DFT results

compound  system  theory  d(B-Ge) of the new bond, product [Å]
otherwise H-covered Si(001)-2×1 with rebonded SB steps  reaction B2H6(g) → BH3* + BH3(g) (dissociative adsorption) at two neighbouring rebonded atoms at a step's foot (bare Ge and bare Ge), 4.73 nm² cell  r2SCAN+rVV10  2.13